At the r²SCAN level, monoclinic NiCo<sub>2</sub>MoSi<sub>5</sub> (Cm) (+1% [001] uniaxial strain, lateral dimensions fixed) shows a mean distance to the nearest neighbour of 2.322 Å, a shortest distance from Ni to its first shell of neighbours of 2.314 Å and a longest distance from Ni to its first shell of neighbours of 2.415 Å.
At the rev-vdW-DF2 level, hexagonal VW<sub>3</sub>Se<sub>8</sub> (P-6m2) (+1.6% (10-10) biaxial strain, out-of-plane dimension fixed) shows a mean distance to the nearest neighbour of 2.533 Å, a shortest distance from V to its first shell of neighbours of 2.493 Å and a longest distance from V to its first shell of neighbours of 2.503 Å.
At the r²SCAN level, hexagonal AlCr<sub>4</sub>N<sub>3</sub> (P6<sub>3</sub>/mmc) (using the Ti<sub>4</sub>AlN<sub>3</sub> cell parameters) shows a mean distance to the nearest neighbour of 2.159 Å and a mean distance from the Cr site to its first shell of neighbours of 2.103 Å.
According to HSE06, Zn4Sn3SiP8 (C2) (+2.4% biaxial strain in the (001) plane, other dimensions held) has a mean distance to the nearest neighbour of 2.398 Å, a shortest distance from Sn to its first shell of neighbours of 2.511 Å and a longest distance from Sn to its first shell of neighbours of 2.573 Å.
At the r²SCAN level, monoclinic Ga<sub>3</sub>Ni<sub>2</sub>Y<sub>2</sub> (C2/m) ([010], [001] shear strain component = +1.5%) shows a mean distance to the nearest neighbour of 2.557 Å, a shortest distance from Ni to its first shell of neighbours of 2.441 Å and a longest distance from Ni to its first shell of neighbours of 3.000 Å.
At the r2SCAN+D3(BJ) level, monoclinic ordered GeS<sub>1.5</sub>Se<sub>0.5</sub> (Pm) (using the Hf<sub>2</sub>S<sub>3</sub>Se cell parameters) shows a mean distance to the nearest neighbour of 2.482 Å and a mean distance from the Ge site to its 6 nearest neighbours of 2.509 Å.
At the r²SCAN level, trigonal SnZnS (P3m1) (using the HgSnS cell parameters) shows a mean distance to the nearest neighbour of 2.726 Å and a mean distance from the Zn site to its 6 nearest neighbours of 2.829 Å.
At the r²SCAN level, tetragonal NbW<sub>2</sub>Ge<sub>2</sub> (P4/mbm) (using the Hf<sub>2</sub>NbGe<sub>2</sub> cell parameters) shows a mean distance to the nearest neighbour of 2.683 Å and a mean distance from the W site to its 6 nearest neighbours of 2.747 Å.